DFT results

Crystal & Space group & Case & Theory & Remark & Result & lab value \\
\hline
SrInCoO$_4$ & P$\bar{6}$, No. 174 & - & r2SCAN & - & magnetization M 0.19 μB per atom & - \\
PtCoNi$_2$Si$_4$ & Pm, No. 6 & - & vdW-DF2 & - & volume per atom 14.1 Å³/atom & - \\
VO$_2$ & - & 2D sheet, on the lattice of WO2 & PBE+U & - & E$_{vac}$ − E$_F$ 8.31 eV & - \\
CsGeI$_2$Br & Pmmm, No. 47 & +2% biaxial strain in the (001) plane & PET-OMAD-S (machine-learned potential) & - & energy difference ΔE with respect to the unstrained lattice 3.795 meV per atom; average of the two in-plane principal stresses (tension taken as positive) 0.783 GPa & - \\
rock-salt ZrN & Fm-3m & - & PBE & - & B$_0$ 250 GPa & bulk modulus 248 GPa \\
Ti2InN & P63/mmc & +3% uniaxial strain along [0001], other dimensions held & PBEsol & - & density of electronic states g(E) within roughly 0.2 eV on either side of the Fermi level 0.520 states/eV per atom & - \\
Fe$_2$PtNi$_2$ & Cm, No. 8 & - & MACE-MPA-0 (machine-learned potential) & - & G$_H$ 67.67 GPa; E$_{Hill}$ 181.1 GPa; Voigt-Reuss-Hill Poisson ratio ν$_{VRH}$ 0.338; longitudinal acoustic velocity (polycrystalline average) 4.959 km s⁻¹; aggregate shear-wave velocity V$_S$ 2.452 km s⁻¹; Debye temperature from elastic constants 353.0 K & - \\
ordered Zr$_{0.5}$Ti$_{0.5}$Ni & Pm, No. 6 & - & LDA & doubtful: it includes the strain energy of another functional's geometry & ΔH$_f$ -0.43 eV/atom & - \\
TaNbC & P3m1 & P3m1 order with 30% unlike pairs & PBE & - & ΔH$_f$ -0.61 eV/atom & - \\
Pb$_2$SnTiO$_6$ & R3m, No. 160 & - & WC & - & ΔH$_f$ -1.95 eV/atom & - \\
MgAlCH & P4/mmm, No. 123 & -1.5% uniaxial strain along [110] & PBEsol & - & lattice parameter a 3.012 Å; c lattice constant 4.329 Å; mass density 2.719 g/cm^3; ⟨d$_{NN}$⟩ 2.105 Å; shortest center-to-vertex distance in the Al coordination polyhedron 2.105 Å; distance from aluminum to the furthest atom in its first coordination sphere 2.165 Å & - \\
HfZrCN & R3m & on the lattice of HfTaCN & LDA & - & ⟨d$_{NN}$⟩ 2.218 Å; average Zr-site bond length (6 nearest neighbors) 2.242 Å & - \\